Calculated properties

With r2SCAN, we obtain for a free-standing 0.51 nm thick (10-10) film of WC (space group P-6m2) (4 atomic layers, unlike faces with the top one C-terminated) (remark: this method missed its lab check on elements' work functions; magnetic here, unlike the bulk, perhaps spuriously) a work function Φ averaged over both faces of 5.34 eV.

Calculations on a free-standing (111) slab, 0.73 nm thick, of Mo (space group Im-3m) (slab of 8 atomic layers, ordered H adlayer (5.8 atoms/nm²) on the top surface) with RPBE on rescaled r2SCAN geometries (remark: this method missed its lab check on elements' work functions) yield a work function Φ averaged over both faces of 3.90 eV.

With r2SCAN+rVV10, we obtain for O-covered TiN(100) at a coverage of 8.4 O atoms/nm², starting from the clean surface (periodic surface cell, 0.71 nm² in area) (remark: a rebuilt layer, which a real surface needn't reach; the slab may be too thin) a work function of 5.39 eV and a change in surface work function compared with the surface before modification of 2.59 eV.

With rev-vdW-DF2, we obtain for BH adsorbed on Pt(111) (slab area 1.29 × 10⁻¹⁴ cm² per cell) (remark: the surface itself rearranges; at best metastable in rev-vdW-DF2) a work function for an areal density of 21.8 adsorbates per nm² of 4.74 eV, a Bader net charge per adsorbed species (mean) at 21.8/nm² of 0.24 e, a work function for an areal density of 22.5 adsorbates per nm² of 4.67 eV and a Bader net charge per adsorbed species (mean) at 22.5/nm² of 0.22 e.

With rev-vdW-DF2//r2SCAN+rVV10, we obtain for Ru(0001) precovered with 1/4 ML O in hcp hollow sites (2×2) after adsorption of 7.9 Cl atoms per nm² (periodic surface cell, 1.01 nm² in area) (remark: r2SCAN+rVV10 missed its lab check on level shifts) a work function of 6.06 eV and a change in surface work function compared with the surface before modification of 0.62 eV.

With rev-vdW-DF2, we obtain for B/Co(0001) adlayer system with atomic B (slab area 0.85 × 10⁻¹⁴ cm² per cell) (remark: lies above a mixture of thinner and denser layers in rev-vdW-DF2; may be far too high, as forms that rebuild the surface were set aside) a work function for an areal density of 12.9 adsorbates per nm² of 5.25 eV and a Bader net charge per adsorbed species (mean) at 12.9/nm² of -0.11 e.

With r2SCAN, we obtain for a freestanding [110]-oriented nanowire, 0.48 nm in diameter, of Cu (space group Fm-3m) (4 atoms in one repeat length) (remark: this method missed its lab check on elements' work functions) a work function of 4.44 eV.

Calculations on an adlayer of Cp on Si-terminated IrSi(011) (axes b < a < c) (1.57 nm² cell) with rev-vdW-DF2 yield a work function for an areal density of 5.1 adsorbates per nm² of 4.27 eV and a Bader net charge per adsorbed species (mean) at 5.1/nm² of -0.72 e.

With rev-vdW-DF2, we obtain for atomic Si adsorbed on Si-terminated CoSi2(111) (slab area 1.12 × 10⁻¹⁴ cm² per cell) a work function for an areal density of 0.9 adsorbates per nm² of 5.03 eV, a Bader net charge per adsorbed species (mean) at 0.9/nm² of 0.23 e, a work function for an areal density of 16.1 adsorbates per nm² of 5.13 eV, a Bader net charge per adsorbed species (mean) at 16.1/nm² of 0.04 e, a work function for an areal density of 21.5 adsorbates per nm² of 4.71 eV and a Bader net charge per adsorbed species (mean) at 21.5/nm² of 0.03 e.

Calculations on clean NiSi(010) (Pnma setting, b the shortest axis) (periodic surface cell, 1.13 nm² in area) with RPBE//r2SCAN+rVV10 yield a work function of 4.55 eV.

Calculations on a free-standing 1.69 nm diameter [110] nanowire of Ir (space group Fm-3m) (43 atoms per repeat) with PBEsol on rescaled r2SCAN geometries (remark: this method missed its lab check on elements' work functions) yield a work function of 5.44 eV.

With r2SCAN+rVV10, we obtain for coherently strained Ir on Hf(0001) (θ = 1 ML) (remark: the slab's magnetism may be an artefact) a work function of 4.36 eV, a shortest distance between the first layer and substrate Hf atoms of 2.58 Å, an absolute Hirshfeld spin moment per atom of the top layer of 0.10 μ_B and a top-layer d-band center, εd − EF of -1.64 eV.

Calculations on an epitaxial Ta film lattice-matched in plane to the bare TiN(100) substrate (2-ML overlayer) with r2SCAN+rVV10 yield a work function of 4.76 eV, a shortest distance between the first layer and substrate N atoms of 2.14 Å, a q_Bader per atom (first layer) of 0.36 e, an absolute Hirshfeld spin moment per atom of the top layer of 0.00 μ_B and a top-layer d-band center, εd − EF of 0.95 eV.

Calculations on coherently strained W on Pd(111) (θ = 1 ML) with r2SCAN+rVV10 (remark: the slab's magnetism may be an artefact) yield a work function of 5.75 eV, a shortest distance between the first layer and substrate Pd atoms of 2.68 Å, a q_Bader per atom (first layer) of 0.30 e, an absolute Hirshfeld spin moment per atom of the top layer of 0.01 μ_B and a top-layer d-band center, εd − EF of -0.01 eV.

With r2SCAN, we obtain for a free-standing 1.52 nm diameter [100] nanowire of Nb (space group Im-3m) (33 atoms per repeat) (remark: this method missed its lab check on elements' work functions; magnetic here, unlike the bulk, perhaps spuriously) a work function of 3.88 eV.

With r2SCAN+rVV10, we obtain for Y adatom on free-standing monovacancy graphene (one C atom missing) (adsorbed state, 71-atom supercell of the sheet) a work function on the side with the atom of 3.51 eV.